First-principles data

At the HSE06 level, a (0001)-oriented surface of hexagonal-diamond germanium (H-terminated 10.0 Å slab) shows an E_vac − E_CBM of 4.0 eV.
At the r2SCAN+D3(BJ)-ATM level, a (10-10)-oriented surface of 6H-zinc sulfide (P63mc, hexagonal) (t_film = 11.1 Å) shows an E_vac − E_CBM of 4.0 eV. Measurements on ZnS (zincblende, F-43m) find an electron affinity of 3.9 eV.
At the HSE06@PBE level, a sheet of As4S3Se3 (remark: doubtful) shows an E_vac − E_CBM of 4.2 eV.
At the PBEsol level, a (11-20)-oriented surface of trigonal LuYO3 (P3m1, trigonal) (t_film = 3.6 Å) shows an E_vac − E_CBM of 1.9 eV.
At the PBE0@PBE level, the (010) surface of SnSiO4 (Cmmm) (6.4 Å film) shows an E_vac − E_CBM of 5.2 eV.
According to LDA, the (11-20) surface of HgTiN2 (P3m1) (5.1 Å film) has an E_vac − E_CBM of 3.7 eV.
At the r2SCAN+D3(BJ) level, a two-dimensional crystal of trigonal Ga2TeSe (P-3m1, trigonal) (layer count 1) (remark: doubtful) shows an E_vac − E_CBM of 3.6 eV.
According to PBE, the (100) surface of MgNb2O6 (P-421m) (9.5 Å film) has an E_vac − E_CBM of 4.6 eV.
According to HSE06, a (010)-oriented surface of monoclinic MgCdZn2S4 (Cm, monoclinic) (t_film = 7.8 Å) has an E_vac − E_CBM of 3.3 eV.
According to PBE, a (100) film of Ga2O3 (about 12 Å thick) has an E_vac − E_CBM of 5.0 eV.
At the HSE06 level, a two-dimensional crystal of hexagonal BN (boron nitride) (P-6m2, hexagonal) (number of layers: 2) (remark: doubtful) shows an E_vac − E_CBM of 0.9 eV. As measured, BN (cubic, F-43m) has an electron affinity of -0.3 eV.
According to HSE06, a (110)-oriented surface of beta-silicon carbide (H-terminated 9.2 Å slab) has an E_vac − E_CBM of 2.8 eV.
At the PBE+D3(BJ) level, a two-dimensional crystal of monoclinic NbOBrI (C2, monoclinic) (number of layers: 2) shows an E_vac − E_CBM of 4.7 eV.
At the HSE03 level, the (110) surface of TlPbI3 (Cmcm) (17.5 Å film) shows an E_vac − E_CBM of 3.5 eV.
According to vdW-DF, the (110) surface of zinc-blende GaN (F-43m) (6.4 Å film) has an E_vac − E_CBM of 4.3 eV. Experiment gives GaN (wurtzite, P63mc) an electron affinity of 4.1 eV (298 K).
At the PBEsol level, a (11-20)-oriented surface of rhombohedral PbCdTe2 (R-3m, rhombohedral) (t_film = 6.5 Å) shows an E_vac − E_CBM of 4.4 eV.
At the PBE level, the (100) surface of Ge4S3Se5 (C2) (10.2 Å film) shows an E_vac − E_CBM of 4.3 eV.
At the PBEsol level, a (010)-oriented surface of orthorhombic InAl2As2Sb (Imm2, orthorhombic) (t_film = 4.2 Å) shows an E_vac − E_CBM of 3.8 eV.
At the PBEsol level, a sheet of SnSi3H shows an E_vac − E_CBM of 3.8 eV.
According to r²SCAN, a (010)-oriented surface of orthorhombic PbGeO4 (Cmmm, orthorhombic) (t_film = 13.7 Å) has an E_vac − E_CBM of 7.5 eV.
At the HSE06@PBE level, As substituting for S in a sheet of Al2SeS (1 in 8) shows an E_vac − E_CBM of 5.0 eV.
According to PBEsol, the (110) surface of HfSnS4 (Imma) (7.7 Å film) has an E_vac − E_CBM of 5.3 eV.
According to PBE, the (11-20) surface of CdZnO2 (R3m) (5.1 Å film) has an E_vac − E_CBM of 4.6 eV.
At the LDA level, a (001) film of CaMoO4 (about 8 Å thick, with S for the outermost O) shows an E_vac − E_CBM of 5.1 eV.